HSE06@PBE run on ZnSrCs2Br6 [#87] finished: calculated minimum vertical band gap = 3.964 eV